G₀W₀@r²SCAN + r²SCAN relaxation energies run on Al7BN8 (Cm), H on N's site, an ordered alloy, on the 2a site with 1 B + 3 Al neighbours at a mean 1.83 Å (remark: the carriers may be the host's own; a charge may not be stable; the host's gap may be too narrow; not converged with the cell's size; not checked against measurements) finished: E(0/−) - E_VBM = 5.09 eV
HSE06 run on HfO2 (P42/nmc), interstitial Ti (remark: a lower state may be missing; less sure for a partly filled d or f shell; the host's gap may be too narrow; this method missed its lab check) finished: E(+/0) - E_VBM = 4.71 eV, E_CBM - E(+/0) = 1.60 eV
HSE06 run on rutile TiO2 (P42/mnm), Ta incorporated on the Ti sublattice (remark: spin-orbit coupling matters here, and is left out; less sure for a partly filled d or f shell; the host's gap is unsure; this method missed its lab check) finished: E(+/0) - E_VBM = 3.18 eV, E_CBM - E(+/0) = 0.23 eV
DD-RSH-CAM run on wurtzite BeO (P63mc), Sb incorporated on the Be sublattice (remark: a charge may not be stable; the host's gap may be too wide) finished: E(3+/2+) - E_VBM = 4.58 eV, E_CBM - E(3+/2+) = 7.10 eV, E(2+/+) - E_VBM = 4.65 eV, E_CBM - E(2+/+) = 7.03 eV, E(−/2−) - E_VBM = 8.90 eV, E_CBM - E(−/2−) = 2.78 eV
DD-RSH-CAM + a hydrogenic model with r²SCAN's band mass run on α-GeTe (R3m), K on Ge's site (remark: spin-orbit coupling matters here, and is left out; this method missed its lab check) finished: E(0/−) - E_VBM = 0.00 eV, E_CBM - E(0/−) = 0.55 eV
r²SCAN+rVV10 run on Se-site F in free-standing 1T-SnSe2 single layer (remark: a shallow level, mostly set by the cell's size; depends on the cell's size; such values missed their lab check) finished: E(+/0) - E_VBM = 0.76 eV, E_CBM - E(+/0) = 0.34 eV, (+1/0) charge transition level relative to the vacuum level = -5.57 eV
DD-r²SCAN run on diamond-cubic Ge (Fd-3m), single vacancy, most stable configuration of each charge state (remark: the spin is unsure) finished: E(0/−) - E_VBM = 0.11 eV, pressure coefficient of the energy separation from the VBM up to the (0/-1) level = 26 meV/GPa, d(E_C − E_T)/dp, 0/-1 level = 22 meV/GPa
DD-RSH-CAM run on MgO (Fm-3m), Al at an interstitial site (remark: a lower state may be missing; a charge may not be stable; the host's gap may be too wide; this method missed its lab check) finished: E(3+/2+) - E_VBM = 6.03 eV, E_CBM - E(3+/2+) = 2.50 eV, E(2+/+) - E_VBM = 6.07 eV, E_CBM - E(2+/+) = 2.46 eV
G₀W₀@r²SCAN + r²SCAN relaxation energies run on corundum-type Ga2O3, C incorporated on the O sublattice (remark: an unsure finite-size correction; the host's gap may be too narrow; not converged with the cell's size; not checked against measurements) finished: E(4+/2+) - E_VBM = 2.82 eV
DD-r²SCAN run on diamond cubic Si, complex formed by a single vacancy and a substitutional C atom, most stable configuration of each charge state (remark: the spin is unsure) finished: E(0/−) - E_VBM = 0.60 eV, pressure coefficient of the energy separation from the VBM up to the (0/-1) level = -18 meV/GPa, d(E_C − E_T)/dp, 0/-1 level = 1 meV/GPa
HSE06 + a hydrogenic model with r²SCAN's band mass run on zinc-blende BP (F-43m), Sn incorporated on the B sublattice (remark: this method missed its lab check) finished: E(+/0) - E_VBM = 1.91 eV, E_CBM - E(+/0) = 0.06 eV
r²SCAN with HSE06 band edges run on ordered In0.125Al0.875N (Cm), W incorporated on the In sublattice, ordered alloy (remark: spin-orbit coupling matters here, and is left out; less sure for a partly filled d or f shell; the host's gap may be too narrow) finished: E(2+/+) - E_VBM = 2.36 eV, E_CBM - E(2+/+) = 2.17 eV, E(+/0) - E_VBM = 3.85 eV, E_CBM - E(+/0) = 0.68 eV
HSE06 run on 3C-SiC, Mo at an interstitial site (remark: a lower state may be missing; less sure for a partly filled d or f shell; this method missed its lab check) finished: E(3+/2+) - E_VBM = 0.51 eV, E_CBM - E(3+/2+) = 1.72 eV, E(2+/+) - E_VBM = 0.83 eV, E_CBM - E(2+/+) = 1.39 eV, E(+/0) - E_VBM = 1.57 eV, E_CBM - E(+/0) = 0.65 eV
HISS run on alpha-quartz SiO2 (P3221), Fe incorporated on the Si sublattice, net magnetization 5 μB (q = -1), 4 μB (q = -2) (remark: this method missed its lab check) finished: E(−/2−) - E_VBM = 7.51 eV, E_CBM - E(−/2−) = 1.46 eV
rev-vdW-DF2 run on vacancy of B beside a vacancy of N in free-standing monolayer h-BN (remark: such values missed their lab check) finished: E(+/0) - E_VBM = -1.21 eV, (+1/0) charge transition level relative to the vacuum level = -7.18 eV, E(0/−) - E_VBM = 2.18 eV, (0/-1) charge transition level relative to the vacuum level = -3.79 eV
DD-r²SCAN run on C (Fd-3m), Cd on C's site, in its lowest form at each charge finished: E(+/0) - E_VBM = 1.80 eV, pressure coefficient of the energy separation from the VBM up to the (+1/0) level = 2 meV/GPa, d(E_C − E_T)/dp, +1/0 level = 4 meV/GPa
G₀W₀@r²SCAN + r²SCAN+rVV10 relaxation energies run on 2H-MoS2 (P63/mmc), Sc incorporated on the Mo sublattice (remark: less sure for a partly filled d or f shell; not converged with the cell's size; not checked against measurements) finished: E(−/2−) - E_VBM = 0.89 eV
DD-RSH-CAM run on hexagonal CdS, H at an interstitial site (remark: this method missed its lab check) finished: E(+/−) - E_VBM = 2.55 eV, E_CBM - E(+/−) = 0.26 eV
r2SCAN run on O at an interstitial site in amorphous In-Ga-Zn oxide (In:Ga:Zn = 5:1:3 at. ratio), at a site where it rests at charge 0 as a peroxide ion, with O bonded to In at 2.15 Å, In at 2.15 Å, Ga at 2.33 Å, and O bonded to Ga at 1.91 Å, In at 2.51 Å (remark: a learned potential made the glass; not checked against measurements, and a related check on crystals missed; one site in one model) finished: E(0/2−) - E_VBM = 0.60 eV
HSE06 run on O_Se–V_Se complex with the vacancy across the layer in free-standing monolayer 2H-MoSe2 (remark: such values missed their lab check) finished: E(+/0) - E_VBM = -0.01 eV, E_CBM - E(+/0) = 1.99 eV, (+1/0) charge transition level relative to the vacuum level = -5.73 eV, E(0/−) - E_VBM = 1.50 eV, E_CBM - E(0/−) = 0.48 eV, (0/-1) charge transition level relative to the vacuum level = -4.22 eV
dielectric-dependent range-separated hybrid r²SCAN run on 1T-PtSe2 (monolayer, free-standing), defect: K adatom (remark: depends on the cell's size; such values missed their lab check) finished: E(+/0) - E_VBM = 1.74 eV, E_CBM - E(+/0) = 0.73 eV, (+1/0) charge transition level relative to the vacuum level = -4.70 eV
dielectric-dependent range-separated hybrid r²SCAN run on adatom of W on free-standing monolayer WS2 (2H) under 2% biaxial compression (remark: the same atoms are lower as another defect; such values missed their lab check) finished: E(+/0) - E_VBM = 1.08 eV, E_CBM - E(+/0) = 2.04 eV, (+1/0) charge transition level relative to the vacuum level = -5.27 eV, E(0/−) - E_VBM = 2.79 eV, E_CBM - E(0/−) = 0.33 eV, (0/-1) charge transition level relative to the vacuum level = -3.57 eV
HSE06 run on AlSb (F-43m), Si at an interstitial site (remark: a lower state may be missing; spin-orbit coupling matters here, and is left out; this method missed its lab check) finished: E(0/2−) - E_VBM = 1.42 eV, E_CBM - E(0/2−) = 0.33 eV
DD-RSH-CAM run on ZrSiO4 (I41/amd), interstitial W (remark: a lower state may be missing; spin-orbit coupling matters here, and is left out; less sure for a partly filled d or f shell; this method missed its lab check) finished: E(5+/3+) - E_VBM = 3.60 eV, E_CBM - E(5+/3+) = 4.37 eV, E(3+/2+) - E_VBM = 4.28 eV, E_CBM - E(3+/2+) = 3.70 eV, E(2+/+) - E_VBM = 5.35 eV, E_CBM - E(2+/+) = 2.62 eV
r²SCAN with HSE06 band edges run on C-type Dy2O3, Si at an interstitial site (remark: a lower state may be missing; the host's gap may be too narrow; 4f levels left out) finished: E(2+/0) - E_VBM = 4.21 eV, E_CBM - E(2+/0) = 1.24 eV
HSE06 run on O interstitial in amorphous Ga-Zn-O (Ga:Zn = 2:1), site forming a peroxide in charge state 0, one O bonded to Ga (1.90 Å) and two Zn (2.15 and 2.31 Å), the other to two Zn (2.01 and 2.04 Å) (remark: a learned potential made the glass; not checked against measurements, and a related check on crystals missed; one site in one model) finished: E(0/2−) - E_VBM = 1.50 eV
r²SCAN with HSE06 band edges run on cubic SrTiO3 (Pm-3m), C incorporated on the Ti sublattice (remark: the carriers may be the host's own; a charge may not be stable; the host's gap is unsure; the carriers probably lie mostly on the host's atoms) finished: E(4+/0) - E_VBM = 0.95 eV, E_CBM - E(4+/0) = 2.38 eV
HISS run on sinoite (Si2N2O), Sn incorporated on the Si sublattice, net magnetization 0 μB (q = 0), 1 μB (q = -1) (remark: one charge is never the lowest (negative U); this method missed its lab check) finished: E(0/−) - E_VBM = 5.82 eV, E_CBM - E(0/−) = 1.61 eV
r²SCAN with HSE06 band edges + a polaron self-interaction correction run on alpha-AlF3 (R-3c), La incorporated on the Al sublattice (remark: less sure for a partly filled d or f shell; the host's gap may be too narrow) finished: E(+/0) - E_VBM = 2.19 eV, E_CBM - E(+/0) = 8.32 eV
HSE06 run on Hf-site Mn in free-standing 1T-HfSe2 single layer (remark: such values missed their lab check) finished: E(0/−) - E_VBM = 0.43 eV, E_CBM - E(0/−) = 0.93 eV, (0/-1) charge transition level relative to the vacuum level = -5.70 eV, E(−/2−) - E_VBM = 0.99 eV, E_CBM - E(−/2−) = 0.37 eV, (-1/-2) charge transition level relative to the vacuum level = -5.15 eV
r2SCAN run on InGaZnO4 (P2/m), N at an interstitial site, ordered cation arrangement, net magnetization 0 μB (q = +3), 1 μB (q = +2) (remark: an unsure charge correction; this method missed its lab check) finished: E(3+/2+) - E_VBM = 0.02 eV, E_CBM - E(3+/2+) = 1.78 eV
HSE06 run on an adatom of F on free-standing monolayer PdS2 (pentagonal) (remark: such values missed their lab check) finished: E(+/0) - E_VBM = 0.85 eV, E_CBM - E(+/0) = 1.34 eV, (+1/0) charge transition level relative to the vacuum level = -5.35 eV, E(0/−) - E_VBM = 1.40 eV, E_CBM - E(0/−) = 0.79 eV, (0/-1) charge transition level relative to the vacuum level = -4.81 eV